First-principles data

DFT-PBE predicts that Sr2HfMnO6 (space group P4/mmm) (-1% strain applied along the [001] axis) (remark: not the ground state) has a calculated band gap of 0.00 eV.

As measured, unstrained BeSe (adamantine, F-43m) has a band gap of 4.3 eV (300 K). GW (G0W0 from PBE) predicts that BeSe (space group F-43m) (at the lattice parameters of BeS) has a calculated band gap of 3.29 eV.

When unstrained Na2SrGeS4 (trigonal) is measured, the band gap is 3.8 eV. GW (G0W0 from PBE) gives Na2SrGeS4 (space group I-42m) (+3% strain applied along the [001] axis) a calculated band gap of 4.21 eV.

r²SCAN+rVV10 predicts that AlB2N3 (space group C2/m) (at 2 GPa) has a calculated band gap of 3.24 eV.